DFT results

Task: estimate the LDA against the same mixture relaxed again result for ZrNb2Fe4Co (R3m) (compare: mixture).
Answer: formation energy with respect to competing phases (LDA) -88 meV per atom

Q: What does LDA against the same mixture relaxed again give for HfMnZn2 (P2_1/m) (compare: mixture)?
A: The formation energy with respect to competing phases (LDA) is -35 meV per atom.

Task: estimate the LDA against the same mixture relaxed again result for ordered Cs0.4K0.2Li0.4I (Pnma) (compare: mixture).
Answer: formation energy with respect to competing phases (LDA) 22 meV per atom

Q: What does LDA against the same mixture relaxed again give for Co2Si (Pnma) (compare: mixture)?
A: The formation energy with respect to competing phases (LDA) is -123 meV per atom.

Task: estimate the LDA against the same mixture relaxed again result for CuAuGa2Al2 (P4mm) (compare: mixture).
Answer: formation energy with respect to competing phases (LDA) 38 meV per atom